According to optB86b-vdW on r2SCAN geometries, Pd diffusion by exchange with a vacancy in VN (P-6m2) (occupying the V lattice site, associated with a missing V atom) (remark: not checked against measurements; a structure wasn't relaxed in its final electronic state) has a solute-vacancy binding energy (positive if they attract) of 0.75 eV.
At the PBEsol on r2SCAN geometries level, K migration by the vacancy mechanism in RuTi (Pm-3m) (on Ru's site, paired with a vacancy of Ru) (remark: not checked against measurements) shows a solute-vacancy binding energy (positive if they attract) of 0.65 eV.
According to r²SCAN, Os migration by the vacancy mechanism in V2AlC (P63/mmc) (on Al's site, paired with a vacancy of Al) (remark: not checked against measurements) has a solute-vacancy binding energy (positive if they attract) of 0.03 eV.
According to r²SCAN, Ir migration by the vacancy mechanism in NbSi2 (P6222) (on Si's site, paired with a vacancy of Si) (remark: not checked against measurements) has a solute-vacancy binding energy (positive if they attract) of 0.86 eV.